At the EAM (force field) level, the (110) surface of CoCu3 [Pmmm] (6.1 Å film) shows a surface energy per unit area of 1.60 J m⁻².

According to PBE, the yttrium scandium indium nitride YScInN3 [Imm2] has an effective mass of electrons of 0.40 m₀.

At the r²SCAN level, a neutral vacancy on the nickel sublattice (VNi) in cobalt nickel silicide Co2NiSi6 [C2/m] (supercell size: 36 atoms) shows a DOS within ~0.4 eV of EF of 0.251 states/eV per atom.

At the PBEsol level, the indium gallium aluminum phosphide InGaAl4P6 [P3m1] shows a heat of formation of -0.47 eV/atom.

According to LDA, GeSb2Se4 [R3m] has a V/N of 25.0 A^3/atom.

At the LDA level, a neutral vacancy on the cadmium sublattice (VCd) (site 4 of 4) in beryllium cadmium zinc telluride BeCd4Zn3Te8 [Pm] (supercell size: 32 atoms) shows an average outward breathing displacement of the defect's nearest neighbours of -0.288 Å and a maximum host-atom displacement Δr_max of 0.358 Å.

At the WC level, ZrSnC2 [P-4m2] (remark: doubtful: it includes the strain energy of another functional's geometry) shows an alloy formation enthalpy from the F-43m parent compounds ZrC and SnC of 105.0 meV per atom.

At the PBE+D3 level, a (111)-oriented surface of antifluorite Na2S [Fm-3m] (7.5-Å-thick slab) shows a CBM depth below vacuum of 1.11 eV.

According to LDA, BiSbSeTe2 [R3m] (remark: doubtful: it includes the strain energy of another functional's geometry) has a heat of formation of -0.22 eV/atom.

At the PBEsol level, intermetallic W3Mo2 [Fmmm] shows a DOS within ~0.2 eV of EF of 0.539 states/eV per atom.

According to optB88-vdW, a (100)-oriented surface of scandium aluminum nitride Sc4AlN5 [C2/m] (9.0-Å-thick slab) (remark: doubtful: it includes the strain energy of another functional's geometry) has a surface energy per unit area of 3.88 J m⁻².

Measurements on Ga2O3 (β) find an electron affinity of 4 eV (bulk). At the rSCAN level, a (0001)-oriented surface of α-Ga2O3 [R-3c] (6.7-Å-thick slab) shows a CBM depth below vacuum of 3.86 eV.

At the PBE level, the (001) surface of ReSTe [F-43m] (15.1 Å film) (remark: doubtful: it includes the strain energy of another functional's geometry) shows a surface energy per unit area of 0.45 J m⁻².

According to HSE06@PBE, a (110)-oriented surface of cesium rubidium platinum chloride CsRbPtCl6 [F-43m] (11.0-Å-thick slab) has an ionisation energy of 7.90 eV.

According to LDA, a (0001)-oriented surface of intermetallic V2Mn [P-3m1] (7.8-Å-thick slab) (remark: doubtful) has a WF of 4.07 eV.

According to PBEsol, a (10-10)-oriented surface of Laves phase Mg2Cu3Si (8.6-Å-thick slab) has a DOS within ~0.2 eV of EF of 0.318 states/eV per atom.

At the LDA level, VSSe [P3m1] shows a DOS within ~0.2 eV of EF of 0.749 states/eV per atom.

At the PET-OMAD-S (machine-learned potential) level, the (11-20) surface of In2Ga2AlP5 [R3m] (6.0 Å film) shows a surface energy per unit area of 0.81 J m⁻².

At the PET-OMat-S (machine-learned potential) level, silicon substituting for arsenic (SiAs) (4-fold site) in iron nickel arsenide FeNiAs4 [R-3m] (site fraction 1/16) shows a substitution energy E_sub of -0.04 eV.

At the PBEsol level, KBiO3 [R-3] (remark: doubtful) shows a hole conductivity effective mass (directional harmonic mean) of 4.352 m₀.

According to HSE06@PBE, MgZn2S2Se [I-4m2] has a computed electronic band gap of 2.94 eV.

When bulk Ca2Si (Pnma) is measured, the band gap is 0.9 eV (298 K, from conductivity slope or optical absorption edge, not stated which). According to HSE06@PBE, a (111)-oriented surface of cubic Ca2Si (4.1-Å-thick slab) has a computed min. direct gap of 1.379 eV.

At the r2SCAN+D4 level, a (010)-oriented surface of In2GaSb2As [Cm] (4.5-Å-thick slab) shows a CBM depth below vacuum of 3.74 eV.

According to GFN1-xTB (tight binding), a neutral vacancy on the sulfur sublattice (VS) (site 7 of 7) in NbW3S7Se [P3m1] (supercell size: 36 atoms) (remark: doubtful: the average over energy may be far from the value at the Fermi level itself, and can even change the other way) has a DOS within ~0.4 eV of EF of 0.282 states/eV per atom.

According to PBEsol, the titanium tantalum aluminum carbide TiTaAlC [P-3m1] has a DOS within ~0.4 eV of EF of 0.314 states/eV per atom.

According to PBE, phosphorus substituting for sulfur (PS) (site 2 of 4) in a sheet of Sn3S4Se2 (site fraction 1/12) (remark: doubtful) has a WF of 6.09 eV.

At the HSE03 level, Mg2GeSiO6 [R3] shows a computed maximum gap around the Fermi energy of 5.984 eV and a computed energy gap between occupied and unoccupied states of 5.984 eV.

According to PBE, Te substituting for I in AgO4I [I-42m] (under -1% of biaxial strain in the (001) plane (on the ordered crystal's own axes), 25% Te) has an a of 5.168 Å, a c-axis length of 7.843 Å, an average nearest-neighbor distance at the 4-coordinate dopant site of 1.861 Å and a relative change in mean atomic volume of 1.999 %.

At the PBEsol level, Ni6AsP2 [P-6] shows a heat of formation of -0.46 eV/atom.

At the PBE+D2 level, a (11-20)-oriented surface of yttrium telluride YTe [P6_3/mmc] (10.6-Å-thick slab) shows a DOS within ~0.2 eV of EF of 0.789 states/eV per atom.

At the r²SCAN level, a neutral Sn vacancy (site 1 of 2) in HfSn3O8 [C222] (36-atom cell) shows an average outward breathing displacement of the defect's nearest neighbours of 0.249 Å and a maximum host-atom displacement Δr_max of 0.703 Å.

According to PBEsol, a (10-10)-oriented surface of potassium aluminum molybdenum oxide KAlMo2O8 [P-3m1] (9.7-Å-thick slab) has an ionisation energy of 6.37 eV.